According to RPBE on rescaled r2SCAN geometries, the point defect Hᵢ in hexagonal niobium diboride (P6/mmm) (P_H₂ = 1 bar, solid solution only, compounds not considered) (remark: not checked against measurements; the real crystal is probably full of vacancies, unlike this ideal one) has a log10 of the solubility in H atoms per host atom (100 °C) of -36.3, a log10 of the solubility in H atoms per host atom (400 °C) of -21.7 and a log10 of the solubility in H atoms per host atom (800 °C) of -14.9.
According to RPBE on rescaled r2SCAN geometries, H trapped at a vacancy in Ta (P42/mnm) (the lowest of the inequivalent Ta sites, vacancies in equilibrium, under 1 bar of H2, if no compound forms) (remark: not checked against measurements) has a log10 of the solubility in H atoms per host atom (100 °C) of -35.0, a log10 of the solubility in H atoms per host atom (400 °C) of -21.0 and a log10 of the solubility in H atoms per host atom (800 °C) of -14.5.